First-principles data

amorphous In-Zn-O with In:Zn = 1:2, O atom (neighbours Zn at 1.89 Å (which has 5 O), Zn at 1.98 Å (2 O), Zn at 2.01 Å (5 O), In at 2.16 Å (6 O); 3.8 Å from the defect) at an O vacancy holding one H (charge -1; as H on metal; the missing O was bonded to 5 Zn; nearest metals Zn at 1.8 Å, Zn at 1.9 Å, Zn at 2.1 Å, Zn at 2.2 Å and Zn at 2.3 Å) by r²SCAN (remark: such values missed their lab check; a learned potential made the glass; it may ionize in a larger cell; metals trap two of the electrons, and in HSE06 such forms are almost never as stable as charge +1) → NQCC C_Q for ¹⁷O -1.44 MHz, asymmetry parameter of the nuclear quadrupole interaction 0.22
amorphous In-Ga-O with In:Ga = 1:2, O atom (neighbours Ga at 1.78 Å (which has 4 O), In at 2.14 Å (4 O), In at 2.16 Å (6 O); 2.72 Å from the defect) at an O vacancy holding one H (charge -1; as H on metal; the missing O was bonded to 3 Ga; nearest metals Ga at 1.6 Å, In at 2.2 Å, Ga at 2.3 Å, Ga at 2.9 Å and Ga at 3.4 Å) by LAK ΔSCF on r2SCAN geometries (remark: not checked against measurements; a learned potential made the glass; metals trap two of the electrons, and in HSE06 such forms are almost never as stable as charge +1; without the cell's charged background, about 0.2 eV higher per unit of positive charge) → O 1s binding energy relative to the average for oxygen in the defect-free film -0.96 eV
ordered Hf$_{0.5}$Zr$_{0.5}$O$_{2}$ in Pc, F$_\text{O}$-Ti$_\text{Hf}$ pair, polar orthorhombic phase, Hf and Zr in alternate (001) planes, charge +1, on the O site with 2 Hf at 2.04 to 2.13 Å and 1 Zr at 2.17 Å, atom: F with 1 Hf at 2.11 Å, 1 Zr at 2.27 Å, 1 Ti at 2.34 Å and 5 O at 2.45 to 2.71 Å, part of the defect by r2SCAN ΔSCF (remark: such values missed their lab check, which had only other elements) → F 1s core-level binding energy shift relative to substitutional F on the O site in charge state +1 -0.37 eV, initial-state F 1s binding-energy shift with respect to the F_O defect with charge +1 -0.31 eV, final-state contribution to the F 1s core-level shift relative to F on the O site in charge state +1 -0.06 eV
a single Pd adatom on Si(100)-(2×1), with one Cl on each dimer atom by GGA-PBEsol (remark: the same calculation in r2SCAN+rVV10 missed its lab check on metal adatoms; the adatom is metastable, as it's lower once it enters or rearranges the surface) → atomic adsorption energy with respect to the isolated atom (negative means binding) -3.778 eV
clean GaAs(001) with the c(4×4)β reconstruction, reaction In(CH3)3(g) → In(CH3)2* + CH3* (dissociative adsorption) at the two atoms of one dimer (bare As and bare As), central dimer of the block, 1.28 nm² surface cell by transition-state theory on HSE06-D3(BJ)//r2SCAN+rVV10 (remark: r2SCAN+rVV10 missed its lab check on barriers) → base-10 logarithm of the per-site rate (s⁻¹, per free site) of barrier crossing from the gas at 1 Torr and 400 °C -3.6, base-10 logarithm of the per-site rate (s⁻¹, per free site) of barrier crossing from the gas at 1 Torr and 550 °C -3.0, base-10 logarithm of the per-site rate (s⁻¹, per free site) of barrier crossing from the gas at 1 Torr and 700 °C -2.5, log₁₀ of the first-order rate constant for reaction from the adsorbed state, in s⁻¹, at 400 °C 3.0, log₁₀ of the first-order rate constant for reaction from the adsorbed state, in s⁻¹, at 550 °C 4.6, log₁₀ of the first-order rate constant for reaction from the adsorbed state, in s⁻¹, at 700 °C 5.7
near-interface O_C–H complex in the SiO$_{2}$/4H-SiC(11$\bar{2}$0) system, distance 2.5 Å from interface 1 into 4H-SiC by HSE (remark: one site in one model; not checked against measurements) → E$_{b}$(H) at constant q = +1 (vs. free H atom, E$_{b}$ > 0 means bound) 3.16 eV, E$_{b}$(H) at constant q = 0 (vs. free H atom, E$_{b}$ > 0 means bound) 1.54 eV, H binding energy E$_{B}$ w.r.t. the free atom in the p-type limit (E$_{F}$ at the VBM of 4H-SiC, positive means bound) 3.16 eV, H binding energy E$_{b}$ (free-atom reference, positive if bound, E$_{F}$ at 4H-SiC midgap) 2.95 eV, binding energy relative to an isolated H atom with the Fermi level at the conduction band minimum of 4H-SiC (positive = bound) 2.21 eV
amorphous ZnSnO3, one Ne atom, at one cell's lowest site, centred 2.29 Å from the nearest atom of the undisturbed glass, closest contact Ne to O 2.41 Å by PBE0-D3(BJ) on r2SCAN+rVV10 geometries (remark: not checked against measurements; a learned potential made the glass) → solution energy (relative to the free gas, negative if bound) 0.65 eV
gaseous Ge(SH)2, name: bis(sulfanyl)germanium by binary-encounter-Bethe (BEB) theory on G0W0 levels//ωB97X-D3(BJ) (remark: not checked against measurements) → total electron-impact ionization cross section Q$_{ion}$(70 eV) 12.5 Å², total electron-impact ionization cross section Q$_{ion}$(100 eV) 11.4 Å², total electron-impact ionization cross section Q$_{ion}$(200 eV) 8.34 Å², total electron-impact ionization cross section Q$_{ion}$(500 eV) 4.58 Å², total electron-impact ionization cross section Q$_{ion}$(1000 eV) 2.70 Å²
H_i in the interfacial region of HfSiO$_{4}$ on Si(001), 4.1 Å into the amorphous HfSiO4 from interface 2, the lower (001) face of Si against HfSiO4, bonded to 1 O at charge +1, bonded to 1 Hf + 1 Si at charge -1, Fermi level at the VBM of Si, against H2 molecules by r²SCAN (remark: one site in one model; includes a wider rearrangement of the stack; not checked against measurements) → E$_{form}$(q = +1) -0.32 eV
fivefold-coordinated site on the α-AlF$_{3}$ (01$\bar{1}$2) surface, reaction Al(CF3COO)* + F* + CF3COOH(g) → Al(CF3COO)2* + HF(g) at a top Al atom (originally bonded to 5 F), surface unit cell of 1.92 nm² by ωB97M-V//r2SCAN+rVV10 (remark: not checked against measurements; a state may be metastable) → reaction energy of the ligand's uptake 0.19 eV
perovskite BaZrO$_{3}$ with 2 Ta substituting for Zr and 1 Ba vacancy per 8 formula units, space group R$\bar{3}$m, lowest-energy configuration sampled, fully relaxed at zero pressure by r2SCAN+rVV10 (remark: not checked against measurements) → mean bond distance around Ba 2.918 Å, shortest bond distance involving barium 2.808 Å, Ba-site ECoN 11.9, maximum displacement d$_{max}$ of Ba from its ideal site 0.00 Å, mean bond distance around Zr 2.097 Å, shortest bond distance involving zirconium 2.057 Å
GaF$_{3}$(01$\bar{1}$2) plus one GaF$_{3}$ unit, reaction Ga(C2H5)* + F* + C2H6(g) → Ga(C2H5)2* + HF(g) at the added Ga atom (originally bonded to 6 F), surface unit cell of 2.01 nm² by r2SCAN+rVV10 (remark: not checked against measurements) → reaction energy of the ligand's uptake 1.38 eV
C on Si's site near the interface of Al2O3 on 4H-SiC(0001), 0.6 Å into the 4H-SiC from interface 2, the C face, (000-1), of 4H-SiC against Al2O3, at a site bonded to 4 C by TASK (remark: one site in one model; includes a wider rearrangement of the stack; the same calculation in HSE06 missed its lab check) → trap energy E$_{T}$ − E$_{V}$ for the +2/+1 transition, with E$_{V}$ of 4H-SiC 1.31 eV, trap energy E$_{T}$ − E$_{V}$ for the +1/-1 transition, with E$_{V}$ of 4H-SiC 1.03 eV
amorphous Ga-Zn oxide (Ga:Zn = 2:1), O atom (bonded to 2 Ga and 1 Zn; 2.99 Å from the defect) at an O vacancy (charge 0; the missing O was bonded to 2 Ga and 2 Zn; nearest metals Ga at 1.6 Å, Ga at 1.8 Å, Zn at 2.5 Å, Zn at 2.6 Å and Zn at 2.8 Å) by r²SCAN (remark: such values missed their lab check; a learned potential made the glass) → NQCC C_Q for ¹⁷O 5.76 MHz, asymmetry parameter of the nuclear quadrupole interaction 0.26
gaseous CoF2Cl, name: chlorodifluorocobalt by G0W0@ωB97X-D3(BJ)//ωB97X-D3(BJ) (remark: not checked against measurements) → IE of occupied level 7, numbered from the top with degenerate levels merged 14.4 eV, IE of occupied level 8, numbered from the top with degenerate levels merged 14.8 eV, IE of occupied level 9, numbered from the top with degenerate levels merged 14.8 eV, IE of occupied level 10, numbered from the top with degenerate levels merged 15.2 eV, IE of occupied level 11, numbered from the top with degenerate levels merged 15.4 eV, IE of occupied level 12, numbered from the top with degenerate levels merged 15.6 eV
a-InGaZnO (In:Ga:Zn = 2:3:1) with one O atom replaced by Cl, on a threefold-coordinated O site with Ga (1.84, 1.85 Å) and In (2.16 Å) neighbors in the pristine host by DD-PBE0 (remark: a learned potential made the glass; not checked against measurements; one site in one model) → Fermi level, counted upwards from the conduction band minimum, at which the ion takes two electrons and parts into a neutral O vacancy and a distant ion (charge +1) -0.46 eV